Computed values

| compound | symmetry | theory | result |
|---|---|---|---|
| C4H6CdClN2O4P | P-1 | r2SCAN+rVV10 | mean phonon frequency ⟨ω⟩ for Cl atoms 160 cm⁻¹ |
| CdHg3S4 | Pmn21 | r2SCAN+rVV10 | mean phonon frequency ⟨ω⟩ for Hg atoms 56 cm⁻¹; mean phonon frequency ⟨ω⟩ for Cd atoms 98 cm⁻¹; mean phonon frequency ⟨ω⟩ for S atoms 242 cm⁻¹ |
| ScBa2O3F | I4mm | r²SCAN | mean phonon frequency ⟨ω⟩ for Ba atoms 105 cm⁻¹; mean phonon frequency ⟨ω⟩ for Sc atoms 303 cm⁻¹; mean phonon frequency ⟨ω⟩ for O atoms 345 cm⁻¹; mean phonon frequency ⟨ω⟩ for F atoms 194 cm⁻¹ |
| PdZnAgF6 | C2/c | r²SCAN | mean phonon frequency ⟨ω⟩ for Ag atoms 93 cm⁻¹; mean phonon frequency ⟨ω⟩ for Zn atoms 177 cm⁻¹; mean phonon frequency ⟨ω⟩ for Pd atoms 212 cm⁻¹; mean phonon frequency ⟨ω⟩ for F atoms 270 cm⁻¹ |
| Ti4SiN3 | P63/mmc | r²SCAN | mean phonon frequency ⟨ω⟩ for Ti atoms 268 cm⁻¹; mean phonon frequency ⟨ω⟩ for Si atoms 238 cm⁻¹; mean phonon frequency ⟨ω⟩ for N atoms 539 cm⁻¹ |
| MgZn7Se8 | F-43m | r²SCAN | mean phonon frequency ⟨ω⟩ for Mg atoms 268 cm⁻¹; mean phonon frequency ⟨ω⟩ for Zn atoms 144 cm⁻¹; mean phonon frequency ⟨ω⟩ for Se atoms 158 cm⁻¹ |
| SnMgCu2Te4 | I-4 | r2SCAN+rVV10 | phonon band center 130 cm⁻¹; Debye temperature from the mean phonon frequency 250 K; maximum phonon gap 58 cm⁻¹; ZPE 24.2 meV/atom; constant-volume specific heat (Cv, 298 K) 0.245 J/g·K |
| Ag2CaS2 | P-3m1 | r²SCAN | mean phonon frequency ⟨ω⟩ for Ag atoms 71 cm⁻¹; mean phonon frequency ⟨ω⟩ for Ca atoms 168 cm⁻¹; mean phonon frequency ⟨ω⟩ for S atoms 212 cm⁻¹ |
| Al2ZnS4 | I-4 | r²SCAN | mean phonon frequency ⟨ω⟩ for Zn atoms 145 cm⁻¹; mean phonon frequency ⟨ω⟩ for Al atoms 334 cm⁻¹; mean phonon frequency ⟨ω⟩ for S atoms 266 cm⁻¹ |
| Cu2BaTe2 | Pnma | r2SCAN+rVV10 | mean phonon frequency ⟨ω⟩ for Ba atoms 84 cm⁻¹; mean phonon frequency ⟨ω⟩ for Cu atoms 105 cm⁻¹; mean phonon frequency ⟨ω⟩ for Te atoms 110 cm⁻¹ |
| Mg5CdS6 | C2/m | r²SCAN | mean phonon frequency ⟨ω⟩ for Mg atoms 216 cm⁻¹; mean phonon frequency ⟨ω⟩ for Cd atoms 101 cm⁻¹; mean phonon frequency ⟨ω⟩ for S atoms 225 cm⁻¹ |
| MnCa2O3 | Immm | r2SCAN+U | mean phonon frequency ⟨ω⟩ for Ca atoms 251 cm⁻¹; mean phonon frequency ⟨ω⟩ for Mn atoms 158 cm⁻¹; mean phonon frequency ⟨ω⟩ for O atoms 348 cm⁻¹ |